First-principles data

crystal & symmetry & system & functional & remark & result \\
\hline
KZrSbO$_{5}$ & C2/c, no. 15 & - & PBEsol & without LO-TO splitting & top zone-centre optical mode 834 1/cm \\
TiAuIn & F$\bar{4}$3m, no. 216 & (001)-plane biaxial strain: +3%, cell clamped out of plane & PBEsol & - & E$_{strained}$ − E$_{unstrained}$ 26.76 meV per atom; average in-plane stress (tensile positive) 6.699 GPa \\
Mg4Ta2O9 & P63/m & - & PBEsol & - & c$_{33}$ 180.1 GPa; c$_{44}$ 49.36 GPa; Poisson's ratio (Voigt–Reuss–Hill average) 0.279; polycrystalline P-wave velocity 5.982 km/s; polycrystalline transverse sound velocity 3.313 km/s; θ$_{D}$ from the mean sound velocity 492.7 K \\
In$_{3}$GaAlP$_{5}$ & R3m, no. 160 & - & PBEsol & - & mean atomic volume 23.3 Å³/atom \\
MgYAuGa & F$\bar{4}$3m, no. 216 & - & PBEsol & without LO-TO splitting & top zone-centre optical mode 214 1/cm \\
KAuI2 & P63/mmc & - & HISS+SOC & - & bulk modulus B 7 GPa \\
SnTaNbO6 & Cm & +1% biaxial strain in the (001) plane, other dimensions held & LDA & - & calculated E$_{g}$ (direct) 2.706 eV \\
In$_{4}$BPAs$_{4}$ & Imm2, no. 44 & - & GFN1-xTB (tight binding) & - & mean atomic volume 24.2 Å³/atom \\